theta-Al2O3, N-vacancy pair (N(O)–Vac(Al)), charge -2, spin 1, on the Al site with 4 O at a mean 1.77 Å and the O site with 3 Al at a mean 1.83 Å, about Cs symmetry
functional: DD-PBE0 on HSE06 geometries
remark: such values missed their lab check; not corrected for spin contamination
spin-spin contribution to the zero-field splitting D: 48807 MHz
unsigned ZFS E value (electron spin dipolar term only): 431 MHz